Computed values

Calculations on a neutral tellurium-site vacancy (V$_\text{Te}$) (site 3 of 3) in trigonal ordered W$_{0.5}$Mo$_{0.5}$Se$_{0.5}$Te$_{1.5}$ (P3m1) (24-atom cell) with rev-vdW-DF2 (remark: doubtful) yield a calculated largest spacing between adjacent energy levels near the Fermi level of 0.259 eV.